First-principles data

Task: estimate the PBEsol+SOC result for V4Cr2N3 (C2) (on the lattice of Nb2V4N3).
Answer: total magnetic moment per atom 0.16 μB/atom

Q: What does LDA (VWN) give for EuAgSF (P4/nmm)?
A: The total magnetic moment per atom is 1.73 μB/atom.

Q: What does HSE06 give for CaOsRuO6 (P312) (remark: doubtful)?
A: The total magnetic moment per atom is 0.00 μB/atom.

Q: What does PBEsol+U give for EuOH (R-3m)?
A: The total magnetic moment per atom is 2.00 μB/atom.

Q: What does PBEsol+U give for Mn2YBiO6 (R3)?
A: The total magnetic moment per atom is 0.80 μB/atom.

Q: What does HLE16 give for Mg2Mn2SeTe3 (P-4m2) (remark: not the ground state)?
A: The total magnetic moment per atom is 1.25 μB/atom.

Q: What does rMS-RPBEl give for FeNiF6 (R-3)?
A: The total magnetic moment per atom is 0.25 μB/atom.

Q: What does optB88-vdW give for Co3CuAl2 (P4mm) (+3% biaxial strain parallel to (001), zero out-of-plane strain)?
A: The total magnetic moment per atom is 0.43 μB/atom.

Q: What does HSE06 give for EuRuIrGe2 (F222)?
A: The total magnetic moment per atom is 1.40 μB/atom.

Experiment gives FeB (Pnma) a saturation moment per atom of 0.56 μB (FeB type, bulk magnetic measurements).
Q: What does PBEsol+SOC give for beta-FeB (Pnma)?
A: The total magnetic moment per atom is 0.60 μB/atom.

Task: estimate the BEEF-vdW result for VAu (P4/nmm) (at 16 GPa).
Answer: total magnetic moment per atom 0.15 μB/atom

Q: What does r2SCAN give for CrGe (P213) (+1.5% biaxial strain in the (001) plane)?
A: The total magnetic moment per atom is 0.99 μB/atom.

Task: estimate the AM05 result for Ir2Cu2Ni (C2/m).
Answer: total magnetic moment per atom 0.02 μB/atom

Q: What does rVV10 give for VIn3O4Cl4 (Fmm2)?
A: The total magnetic moment per atom is 0.17 μB/atom.

Task: estimate the r2SCAN result for oxygen (P42/mnm).
Answer: total magnetic moment per atom 1.00 μB/atom

Q: What does HSE06+D3(BJ) give for CuAgS4O10 (P-1) (on the lattice of CuAgSe4O10)?
A: The total magnetic moment per atom is 0.00 μB/atom.